| Formula | Case | Functional | Remark | Transition level above valence band of 4H-SiC (+2/+1) [eV] |
|---|---|---|---|---|
| O_C + H near the 4H-SiC/SiO<sub>2</sub> interface (polar faces) | distance from interface 1 4.2 Å, within 4H-SiC, (0001) Si-face in contact with SiO<sub>2</sub> | HSE | one site in one model; one charge is only metastable; this method missed its lab check | -1.04 |